According to r²SCAN, ErPdZn (P-62m) has a principal component of the electric field gradient at the zinc site of 1.05 ×10²¹ V/m², an EFG asymmetry parameter η at the Zn site of 0.95, a Zn NQCC (absolute value) of 3.08 MHz and a highest zero-field quadrupole resonance frequency of the Zn nuclei of 0.822 MHz.
According to r²SCAN, Y₂Pd₅Zn₂In (P4/mbm) has a principal component of the electric field gradient at the yttrium site of -3.61 ×10²¹ V/m², an EFG asymmetry parameter η at the Y site of 0.95, a principal component of the electric field gradient at the zinc site of -4.65 ×10²¹ V/m², an EFG asymmetry parameter η at the Zn site of 0.00, a Zn NQCC (absolute value) of 13.7 MHz and a highest zero-field quadrupole resonance frequency of the Zn nuclei of 4.12 MHz.
According to r²SCAN, Co2Sb3 (R-3c) has a principal component of the electric field gradient at the cobalt site of 0.43 ×10²¹ V/m², an EFG asymmetry parameter η at the Co site of 0.00, a Co NQCC (absolute value) of 4.32 MHz, a highest zero-field quadrupole resonance frequency of the Co nuclei of 0.926 MHz, a principal component of the electric field gradient at the antimony site of 25.8 ×10²¹ V/m² and an EFG asymmetry parameter η at the Sb site of 0.16.
At the r2SCAN+rVV10 level, C12H12CdO6 (C2/c) shows a principal component of the electric field gradient at the cadmium site of 7.81 ×10²¹ V/m² and an EFG asymmetry parameter η at the Cd site of 0.04.
According to r²SCAN, TlBi₃O₄I₂ (Amm2) has a principal component of the electric field gradient at the thallium site of -5.95 ×10²¹ V/m², an EFG asymmetry parameter η at the Tl site of 0.69, a principal component of the electric field gradient at the oxygen site of -6.16 ×10²¹ V/m², an EFG asymmetry parameter η at the O site of 0.25, an O NQCC (absolute value) of 3.81 MHz and a highest zero-field quadrupole resonance frequency of the O nuclei of 1.13 MHz.
According to r²SCAN, Pd₃Au₂Zn (Cmmm) has a principal component of the electric field gradient at the zinc site of -0.14 ×10²¹ V/m², an EFG asymmetry parameter η at the Zn site of 0.94, a Zn NQCC (absolute value) of 0.404 MHz and a highest zero-field quadrupole resonance frequency of the Zn nuclei of 0.108 MHz.
According to r²SCAN, Y4GaSbS9 (Aea2) has a principal component of the electric field gradient at the gallium site of -1.96 ×10²¹ V/m², an EFG asymmetry parameter η at the Ga site of 0.55, a Ga NQCC (absolute value) of 8.12 MHz, a highest zero-field quadrupole resonance frequency of the Ga nuclei of 4.26 MHz, a principal component of the electric field gradient at the antimony site of -25.7 ×10²¹ V/m² and an EFG asymmetry parameter η at the Sb site of 0.65.
According to r²SCAN, Nb₅AlAs₂ (I4/mcm) has a principal component of the electric field gradient at the aluminum site of 0.69 ×10²¹ V/m², an EFG asymmetry parameter η at the Al site of 0.00, an Al NQCC (absolute value) of 2.45 MHz, a highest zero-field quadrupole resonance frequency of the Al nuclei of 0.734 MHz, a principal component of the electric field gradient at the arsenic site of 11.0 ×10²¹ V/m² and an EFG asymmetry parameter η at the As site of 0.46.
According to r²SCAN, NbAgGa₂ (P4/mmm) has a principal component of the electric field gradient at the niobium site of -0.02 ×10²¹ V/m², a principal component of the electric field gradient at the silver site of 9.62 ×10²¹ V/m², an EFG asymmetry parameter η at the Ag site of 0.00, a principal component of the electric field gradient at the gallium site of 9.42 ×10²¹ V/m², an EFG asymmetry parameter η at the Ga site of 0.42 and a Ga NQCC (absolute value) of 38.9 MHz.
According to r²SCAN, Hf₃Sn (I4/mmm) has a principal component of the electric field gradient at the tin site of 1.69 ×10²¹ V/m² and an EFG asymmetry parameter η at the Sn site of 0.00.
At the r²SCAN level, Sr₂ZnTeO₆ (C2/m) shows a principal component of the electric field gradient at the strontium site of -2.81 ×10²¹ V/m², an EFG asymmetry parameter η at the Sr site of 0.50, a Sr NQCC (absolute value) of 20.7 MHz, a highest zero-field quadrupole resonance frequency of the Sr nuclei of 3.38 MHz, a principal component of the electric field gradient at the zinc site of -0.61 ×10²¹ V/m² and an EFG asymmetry parameter η at the Zn site of 0.90.
At the r²SCAN level, Ag₂Au₅Ga (Pbam) shows a principal component of the electric field gradient at the silver site of 1.04 ×10²¹ V/m², an EFG asymmetry parameter η at the Ag site of 0.88, a principal component of the electric field gradient at the gallium site of 3.29 ×10²¹ V/m², an EFG asymmetry parameter η at the Ga site of 0.16, a Ga NQCC (absolute value) of 13.6 MHz and a highest zero-field quadrupole resonance frequency of the Ga nuclei of 6.84 MHz.
At the r²SCAN level, Ge₂SbO₆ (C2/c) shows a principal component of the electric field gradient at the germanium site of 5.51 ×10²¹ V/m², an EFG asymmetry parameter η at the Ge site of 0.38, a Ge NQCC (absolute value) of 26.1 MHz, a highest zero-field quadrupole resonance frequency of the Ge nuclei of 4.30 MHz, a principal component of the electric field gradient at the antimony site of 4.04 ×10²¹ V/m² and an EFG asymmetry parameter η at the Sb site of 0.74.
According to r2SCAN+U, Cu₂MnF₈ (Fmm2) has a principal component of the electric field gradient at the manganese site of -3.91 ×10²¹ V/m², an EFG asymmetry parameter η at the Mn site of 0.12, a Mn NQCC (absolute value) of 31.2 MHz and a highest zero-field quadrupole resonance frequency of the Mn nuclei of 9.33 MHz.
According to r2SCAN+rVV10, Rb2MgSnS4 (I-4) has a principal component of the electric field gradient at the sulfur site of 13.4 ×10²¹ V/m², an EFG asymmetry parameter η at the S site of 0.06, a S NQCC (absolute value) of 22.5 MHz and a highest zero-field quadrupole resonance frequency of the S nuclei of 11.3 MHz.
According to r²SCAN, ScMg2Ga6 (P6/mmm) has a principal component of the electric field gradient at the scandium site of -1.85 ×10²¹ V/m², an EFG asymmetry parameter η at the Sc site of 0.00, a Sc NQCC (absolute value) of 9.82 MHz, a highest zero-field quadrupole resonance frequency of the Sc nuclei of 2.11 MHz, a principal component of the electric field gradient at the magnesium site of -0.38 ×10²¹ V/m² and an EFG asymmetry parameter η at the Mg site of 0.00.
According to r²SCAN, Cu3Zn (P63/mmc) has a principal component of the electric field gradient at the copper site of 0.84 ×10²¹ V/m², an EFG asymmetry parameter η at the Cu site of 0.85, a Cu NQCC (absolute value) of 4.49 MHz, a highest zero-field quadrupole resonance frequency of the Cu nuclei of 2.50 MHz, a principal component of the electric field gradient at the zinc site of -0.16 ×10²¹ V/m² and an EFG asymmetry parameter η at the Zn site of 0.00.
At the r2SCAN+rVV10 level, C₁₆H₁₃IOSe (P-1) shows a principal component of the electric field gradient at the oxygen site of 17.1 ×10²¹ V/m², an EFG asymmetry parameter η at the O site of 0.88, an O NQCC (absolute value) of 10.6 MHz, a highest zero-field quadrupole resonance frequency of the O nuclei of 2.86 MHz, a principal component of the electric field gradient at the selenium site of -59.9 ×10²¹ V/m² and an EFG asymmetry parameter η at the Se site of 0.53.
According to r²SCAN, superfluorous phase B (Mg₁₀Si₃O₁₄F₄) has a principal component of the electric field gradient at the fluorine site of -4.98 ×10²¹ V/m² and an EFG asymmetry parameter η at the F site of 0.48.
According to r2SCAN+U, Sm2CoPdO6 (P21/c) has a principal component of the electric field gradient at the cobalt site of 8.96 ×10²¹ V/m², an EFG asymmetry parameter η at the Co site of 0.66, a Co NQCC (absolute value) of 91.0 MHz and a highest zero-field quadrupole resonance frequency of the Co nuclei of 18.6 MHz.
According to r²SCAN, CsGaF₄ (P4/mmm) has a principal component of the electric field gradient at the cesium site of 1.82 ×10²¹ V/m², an EFG asymmetry parameter η at the Cs site of 0.00, a Cs NQCC (absolute value) of 0.151 MHz, a highest zero-field quadrupole resonance frequency of the Cs nuclei of 0.032 MHz, a principal component of the electric field gradient at the gallium site of -9.30 ×10²¹ V/m² and an EFG asymmetry parameter η at the Ga site of 0.00.
According to r²SCAN, LaYIr₂B₂N₂ (P4mm) has a principal component of the electric field gradient at the lanthanum site of -13.8 ×10²¹ V/m², an EFG asymmetry parameter η at the La site of 0.00, a La NQCC (absolute value) of 68.8 MHz, a highest zero-field quadrupole resonance frequency of the La nuclei of 14.7 MHz, a principal component of the electric field gradient at the yttrium site of -10.8 ×10²¹ V/m² and an EFG asymmetry parameter η at the Y site of 0.00.
At the r²SCAN level, Y₂RuRh (P4/mmm) shows a principal component of the electric field gradient at the yttrium site of 0.24 ×10²¹ V/m², an EFG asymmetry parameter η at the Y site of 0.00, a principal component of the electric field gradient at the ruthenium site of 1.97 ×10²¹ V/m², an EFG asymmetry parameter η at the Ru site of 0.00, a Ru NQCC (absolute value) of 21.9 MHz and a highest zero-field quadrupole resonance frequency of the Ru nuclei of 6.58 MHz.
According to r2SCAN+rVV10, ordered PbSe₀.₅S₀.₅ (R-3m) has a principal component of the electric field gradient at the lead site of -0.116 ×10²¹ V/m², an EFG asymmetry parameter η at the Pb site of 0.00, a principal component of the electric field gradient at the selenium site of 1.86 ×10²¹ V/m², an EFG asymmetry parameter η at the Se site of 0.00, a principal component of the electric field gradient at the sulfur site of -0.81 ×10²¹ V/m² and an EFG asymmetry parameter η at the S site of 0.00.
At the r2SCAN+rVV10 level, La₆P₂NSe₃ (C2/m) shows a principal component of the electric field gradient at the phosphorus site of 0.46 ×10²¹ V/m², an EFG asymmetry parameter η at the P site of 0.03, a principal component of the electric field gradient at the nitrogen site of 0.34 ×10²¹ V/m², an EFG asymmetry parameter η at the N site of 0.41, a N NQCC (absolute value) of 0.169 MHz and a highest zero-field quadrupole resonance frequency of the N nuclei of 0.144 MHz.
At the r²SCAN level, ZrNiPdAl (P6₃mc) shows a principal component of the electric field gradient at the aluminum site of 3.70 ×10²¹ V/m², an EFG asymmetry parameter η at the Al site of 0.00, an Al NQCC (absolute value) of 13.1 MHz and a highest zero-field quadrupole resonance frequency of the Al nuclei of 3.94 MHz.
At the r2SCAN+rVV10 level, AcAgTeSe (R-3m) shows a principal component of the electric field gradient at the silver site of -0.38 ×10²¹ V/m², an EFG asymmetry parameter η at the Ag site of 0.00, a principal component of the electric field gradient at the actinium site of 11.9 ×10²¹ V/m², an EFG asymmetry parameter η at the Ac site of 0.00, a principal component of the electric field gradient at the tellurium site of -9.88 ×10²¹ V/m² and an EFG asymmetry parameter η at the Te site of 0.00.
According to r²SCAN, SrNi₅Sn₃ (Cmcm) has a principal component of the electric field gradient at the strontium site of 1.18 ×10²¹ V/m², an EFG asymmetry parameter η at the Sr site of 0.86, a Sr NQCC (absolute value) of 8.67 MHz and a highest zero-field quadrupole resonance frequency of the Sr nuclei of 1.35 MHz.
According to r²SCAN, CsNa₃Li₁₂Ge₄O₁₆ (I4/m) has a principal component of the electric field gradient at the cesium site of -1.60 ×10²¹ V/m², an EFG asymmetry parameter η at the Cs site of 0.00, a Cs NQCC (absolute value) of 0.132 MHz, a highest zero-field quadrupole resonance frequency of the Cs nuclei of 0.028 MHz, a principal component of the electric field gradient at the germanium site of 3.55 ×10²¹ V/m² and an EFG asymmetry parameter η at the Ge site of 0.03.
According to r²SCAN, Y₃MgPd₄ (P4/mmm) has a principal component of the electric field gradient at the magnesium site of 0.21 ×10²¹ V/m², an EFG asymmetry parameter η at the Mg site of 0.00, a Mg NQCC (absolute value) of 1.01 MHz, a highest zero-field quadrupole resonance frequency of the Mg nuclei of 0.303 MHz, a principal component of the electric field gradient at the palladium site of 3.78 ×10²¹ V/m² and an EFG asymmetry parameter η at the Pd site of 0.98.
At the r2SCAN+rVV10 level, KGaZrCl₆ (P4₂nm) shows a principal component of the electric field gradient at the potassium site of 0.037 ×10²¹ V/m², an EFG asymmetry parameter η at the K site of 0.55, a K NQCC (absolute value) of 0.055 MHz, a highest zero-field quadrupole resonance frequency of the K nuclei of 0.029 MHz, a principal component of the electric field gradient at the gallium site of -1.40 ×10²¹ V/m² and an EFG asymmetry parameter η at the Ga site of 0.87.
At the r²SCAN level, Mg2FeCoGe2 (Ibam) shows a principal component of the electric field gradient at the cobalt site of 2.32 ×10²¹ V/m², an EFG asymmetry parameter η at the Co site of 0.74, a Co NQCC (absolute value) of 23.5 MHz, a highest zero-field quadrupole resonance frequency of the Co nuclei of 4.75 MHz, a principal component of the electric field gradient at the germanium site of -2.41 ×10²¹ V/m² and an EFG asymmetry parameter η at the Ge site of 0.94.